With r2SCAN, we obtain for oxygen at an interstitial site near the junction of orthorhombic-phase Hf₀.₅Zr₀.₅O₂(100) and amorphous SiO₂ (on the a-SiO₂ side, 1.0 Å from interface 2, bonds: 1 O at charge +2, 1 Hf and 1 Si at charge -2) (remark: one site in one model; shallow levels aren't counted; includes a wider rearrangement of the stack; the defect moves or rebonds away from this site; its depth differs with its charge) a most stable charge state for EF at the valence band maximum of orthorhombic Hf₀.₅Zr₀.₅O₂ of 2 e and a q_stable at EF = E_CBM of orthorhombic Hf₀.₅Zr₀.₅O₂ of -2 e.